{"compound": "NaLiTa2S4", "space_group": "P-3m1", "method": "TPSS", "V/N [Å³/atom]": 16.7}